Formula; Space group; Case; Theory; Remark; net magnetization [μB/atom]
FeMo₂Ta₃ (110) surface; P4/mmm; 6.7 Å thick layer; PBEsol; -; 0.07
RuTi₃Sc₂Li₂O₁₂; P1; -; r2SCAN; -; 0.10
AlVO₃ (010) surface; P2₁/m; 12.2 Å thick layer; PBEsol; "not the ground state; doubtful: the cell isn't fully relaxed"; 0.30
Ru₂GdB₂ (010) surface; Fddd; 4.4 Å thick layer; optPBE-vdW; -; 1.41
MnSe₂O₅ (001) surface; C2/c; 12.7 Å thick layer; HISS; -; 0.62
L12 Fe3Ni; Pm-3m; -; LDA; -; 1.89
Ru2IrCo; P-6m2; (11-20) surface, 4.0 Å film; PBEsol; -; 0.49
Pd₂Co₃Fe (10-10) surface; P-3m1; 9.1 Å thick layer; r2SCAN; -; 1.56
Cu₄Ni₄Rh; I4/mmm; -; HSE06; doubtful: the run may have ended in a false, metastable or unconverged electronic or spin state; 0.40
CsCl-type MnNi; -; -; revTPSS; -; 2.26
Cr2O3; Immm; (010) surface, 7.7 Å film; HSE06; not the ground state; 1.20
FeGaAl; I4mm; (100) surface, 12.1 Å film; HSE06; -; 0.35
VP₂S₆; R3; 2D sheet, 2-layer; HSE06+D3(BJ); -; 0.11
GaMnMg₂N₄ (110) surface; Pmn2₁; 8.5 Å thick layer; PBEsol; -; 0.25
FeCuCa₂O₃Se (100) surface; P4/nmm; 7.6 Å thick layer; HSE06; -; 0.62
CoPt2; I4/mmm; (110) surface, 7.6 Å film; HSE03; -; 0.99
NiRu₃Mo₂; P-6m2; -; HSE06; -; 0.17
Cu₅NiPt₄; -; (100) surface slab, roughly 13 angstroms thick, using the ordered phase's crystallographic axes; HSE06; -; 0.18
RuBa₂LiO₆; Fm-3m; -; PBEsol; -; 0.02
Re₂NiO₈; P-3m1; -; rMS-RPBEl; -; 0.18
CoMgAs (110) surface; Pnma; 8.4 Å thick layer; r2SCAN; doubtful; 0.27
AuCuPd₆V; Cm; -; r2SCAN; -; 0.18
CuCr₃TiTe₈; R3m; -; AM05; -; 0.61
Al₅CuPtCo (110) surface; P4mm; 4.0 Å thick layer; HSE12s; -; 0.26